Computed values

When the etch step *OH + *OH → *O + H2O(g) (H2O forming from OH and a neighbouring OH; once the site has reacted with 2 HBr) on bare IrO2(110) (1.20 nm² cell) is calculated with r2SCAN+rVV10, the interatomic O-H distance in the activated complex (bond made by the reaction) is 1.32 Å, the interatomic O-H distance in the activated complex (bond cleaved by the reaction) is 1.20 Å, the r‡(O-Ir), shorter of two cleaved bonds is 2.07 Å, the O-Ir distance at the transition state, a bond that the reaction breaks, longer of two is 3.20 Å and the lower bound on ν‡, the imaginary frequency at the saddle point is 1406 1/cm.
We ran r2SCAN+rVV10 on the reaction O-GaMe2* + OH → O-GaMe(CH2)* + H2O (hydrogen abstraction by a radical; following O-H* + GaMe3 → O-GaMe2* + CH4; the grafted Ga is bonded to one O and one OH of the surface) on α-cristobalite SiO₂(101) surface with 4.9 single silanol groups/nm² (1.63 nm² cell) (remark: the saddle may be that of another motion) and found that its saddle-point distance R(O···H) of the bond formed in the reaction is 2.18 Å and its saddle-point distance R(C···H) of the bond broken in the reaction is 1.10 Å.